First-principles data

Q: What does HSE06 on r²SCAN geometries give for a Ga atom (bonded to 4 O; 3.81 Å from the defect) at an O vacancy holding one H (charge -1; as H on metal; the missing O was bonded to 1 In, 1 Ga and 1 Zn; nearest metals Zn at 1.5 Å, Ga at 1.9 Å, In at 2.2 Å, Zn at 2.7 Å and In at 3.1 Å) in amorphous InGaZnO4 of low density (5.24 g/cm³) (remark: such values missed their lab check; a learned potential made the glass; metals trap two of the electrons, and in HSE06 such forms are almost never as stable as charge +1)?
A: The ⁷¹Ga NMR quadrupolar coupling parameter C_Q is 16.0 MHz.

Q: What does LAK on r²SCAN geometries give for a Ga atom (bonded to 5 O; 2.67 Å from the defect) at interstitial H (charge +1; as a hydroxyl; nearest metals Ga at 2.3 Å, Ga at 2.4 Å, Zn at 2.4 Å, Ga at 2.7 Å and Ga at 2.8 Å) in a-Ga-Zn-O (cation ratio Ga:Zn = 5:1) (remark: such values missed their lab check; a learned potential made the glass)?
A: The ⁷¹Ga NMR quadrupolar coupling parameter C_Q is -17.0 MHz.

Q: What does HSE06 on r²SCAN geometries give for a Ga atom (bonded to 4 O; 2.74 Å from the defect) at an O vacancy (charge +2; the missing O was bonded to 1 In, 1 Ga and 1 Zn; nearest metals Zn at 2.1 Å, Ga at 2.7 Å, In at 2.9 Å, Zn at 3.4 Å and Ga at 3.5 Å) in a-In–Ga–Zn–O with cation ratio In:Ga:Zn = 1:2:1 (remark: such values missed their lab check; a learned potential made the glass; includes a lasting rearrangement of the glass)?
A: The ⁷¹Ga NMR quadrupolar coupling parameter C_Q is 27.7 MHz.

Q: What does r²SCAN give for a Ga atom (neighbours O at 1.87, 1.89, 2.01 and 2.04 Å; H at 1.65 Å; nearest metal Ga at 2.79 Å; 1.65 Å from the defect) at an O vacancy holding one H (charge +1; as H on metal; the missing O was bonded to 3 Ga; nearest metals Ga at 1.8 Å, Ga at 2.0 Å, Ga at 2.9 Å, Ga at 3.0 Å and Ga at 3.4 Å) in Ga<sub>2</sub>O<sub>3</sub> in the amorphous phase (remark: such values missed their lab check; a learned potential made the glass)?
A: The ⁷¹Ga NMR quadrupolar coupling parameter C_Q is -24.4 MHz and the EFG tensor asymmetry is 0.29.

Task: estimate the LAK on r²SCAN geometries result for a Ga atom (bonded to 4 O; 3.98 Å from the defect) at interstitial H (charge -1; as H on metal; nearest metals Ga at 1.5 Å, Zn at 2.5 Å, In at 2.5 Å, Ga at 3.0 Å and Zn at 3.4 Å) in a-In–Ga–Zn–O with cation ratio In:Ga:Zn = 1:3:2 (remark: such values missed their lab check; a learned potential made the glass; usually not the lowest form at this charge).
Answer: ⁷¹Ga NMR quadrupolar coupling parameter C_Q -15.4 MHz

Task: estimate the LAK on r²SCAN geometries result for a Ga atom (bonded to 4 O at 1.85 to 1.88 Å) in a-In-Ga-O (cation ratio In:Ga = 1:1) (pristine structure from quench run 3) (remark: such values missed their lab check; a learned potential made the glass).
Answer: ⁷¹Ga NMR quadrupolar coupling parameter C_Q 11.3 MHz

Q: What does LAK on r²SCAN geometries give for a Ga atom (bonded to 4 O; 3.33 Å from the defect) at an O vacancy holding two H (charge +2; as one H on metal and a hydroxyl; the missing O was bonded to 1 In and 2 Ga; nearest metals Ga at 1.6 Å, Ga at 2.0 Å, In at 2.6 Å, Ga at 3.2 Å and Ga at 3.3 Å) in a-In–Ga–Zn–O with cation ratio In:Ga:Zn = 1:4:1 (remark: such values missed their lab check; a learned potential made the glass)?
A: The ⁷¹Ga NMR quadrupolar coupling parameter C_Q is 16.4 MHz.

Q: What does r²SCAN with semicore states give for a Ga atom (bonded to 5 O at 1.88 to 2.09 Å) in a-Ga-Zn-O (cation ratio Ga:Zn = 1:1) (pristine structure from quench run 1) (remark: such values missed their lab check; a learned potential made the glass)?
A: The ⁷¹Ga NMR quadrupolar coupling parameter C_Q is -24.2 MHz.

Q: What does r²SCAN give for a Ga atom (neighbours O at 1.82, 1.83, 1.85 and 1.96 Å; nearest metal Zn at 2.89 Å; 2.39 Å from the defect) at interstitial H (charge +1; as a hydroxyl; nearest metals Ga at 2.4 Å, Ga at 2.4 Å, In at 2.9 Å, In at 3.1 Å and Ga at 3.1 Å) in a-In–Ga–Zn–O with cation ratio In:Ga:Zn = 2:2:1 (remark: such values missed their lab check; a learned potential made the glass)?
A: The ⁷¹Ga NMR quadrupolar coupling parameter C_Q is 26.3 MHz and the EFG tensor asymmetry is 0.34.

Task: estimate the LAK on r²SCAN geometries result for a Ga atom (bonded to 5 O; 2.78 Å from the defect) at interstitial H (charge +1; as a hydroxyl; nearest metals Ga at 2.4 Å, Ga at 2.4 Å, Ga at 2.7 Å, Ga at 2.8 Å and Ga at 3.0 Å) in a-In-Ga-O (cation ratio In:Ga = 1:2) (remark: such values missed their lab check; a learned potential made the glass; includes a lasting rearrangement of the glass).
Answer: ⁷¹Ga NMR quadrupolar coupling parameter C_Q 22.2 MHz

Task: estimate the r²SCAN result for a Ga atom (bonded to 4 O; 2.46 Å from the defect) at interstitial H (charge -1; as a hydroxyl; nearest metals Ga at 2.5 Å, Ga at 2.5 Å, In at 2.5 Å, In at 2.6 Å and In at 2.7 Å) in a-In-Ga-O (cation ratio In:Ga = 3:1) (remark: such values missed their lab check; a learned potential made the glass; metals trap two of the electrons, and in HSE06 such forms are almost never as stable as charge +1; the sign means little, as η is near 1).
Answer: ⁷¹Ga NMR quadrupolar coupling parameter C_Q -14.1 MHz and EFG tensor asymmetry 0.90

Task: estimate the r²SCAN result for a Ga atom (bonded to 4 O; 3.08 Å from the defect) at interstitial H (charge -1; as a hydroxyl; nearest metals Zn at 2.5 Å, In at 2.8 Å, In at 2.8 Å, Ga at 3.0 Å and Ga at 3.1 Å) in amorphous In-Ga-Zn oxide (In:Ga:Zn = 4:1:1) (remark: such values missed their lab check; a learned potential made the glass; it may ionize in a larger cell; metals trap two of the electrons, and in HSE06 such forms are almost never as stable as charge +1).
Answer: ⁷¹Ga NMR quadrupolar coupling parameter C_Q -14.6 MHz and EFG tensor asymmetry 0.52

Q: What does HSE06 on r²SCAN geometries give for a Ga atom (bonded to 4 O; to 5 O without the defect; 2.29 Å from the defect) at an O vacancy (charge 0; the missing O was bonded to 2 In and 1 Ga; nearest metals In at 1.7 Å, In at 1.9 Å, Ga at 2.3 Å, In at 3.3 Å and In at 3.7 Å) in a-In–Ga–Zn–O with cation ratio In:Ga:Zn = 3:1:2 (remark: such values missed their lab check; a learned potential made the glass; it may ionize in a larger cell; the sign means little, as η is near 1)?
A: The ⁷¹Ga NMR quadrupolar coupling parameter C_Q is -22.9 MHz.

Q: What does HSE06 on r²SCAN geometries give for a Ga atom (bonded to 5 O; to 4 O without the defect; 3.70 Å from the defect) at an O vacancy holding one H (charge +1; as H on metal; the missing O was bonded to 3 Ga; nearest metals Ga at 1.8 Å, Ga at 2.0 Å, Ga at 2.3 Å, Ga at 3.3 Å and Zn at 3.4 Å) in a-Ga-Zn-O (cation ratio Ga:Zn = 2:1) (remark: such values missed their lab check; a learned potential made the glass)?
A: The ⁷¹Ga NMR quadrupolar coupling parameter C_Q is -16.7 MHz.

Task: estimate the r²SCAN with semicore states result for a Ga atom (bonded to 4 O at 1.84 to 1.87 Å) in amorphous In-Ga-Zn oxide (In:Ga:Zn = 2:3:1) (defect-free, quenched sample 2) (remark: such values missed their lab check; a learned potential made the glass; the sign means little, as η is near 1).
Answer: ⁷¹Ga NMR quadrupolar coupling parameter C_Q 11.8 MHz

Q: What does r²SCAN with semicore states give for a Ga atom (bonded to 4 O at 1.82 to 1.92 Å) in a-In–Ga–Zn–O with cation ratio In:Ga:Zn = 5:1:6 (pristine structure from quench run 2) (remark: such values missed their lab check; a learned potential made the glass)?
A: The ⁷¹Ga NMR quadrupolar coupling parameter C_Q is -17.8 MHz.

Task: estimate the LAK on r²SCAN geometries result for a Ga atom (bonded to 4 O; 3.71 Å from the defect) at an O vacancy (charge 0; the missing O was bonded to 3 In; nearest metals In at 1.8 Å, In at 1.9 Å, In at 2.5 Å, In at 3.2 Å and Zn at 3.5 Å) in a-In–Ga–Zn–O with cation ratio In:Ga:Zn = 2:1:2 (remark: such values missed their lab check; a learned potential made the glass).
Answer: ⁷¹Ga NMR quadrupolar coupling parameter C_Q -18.1 MHz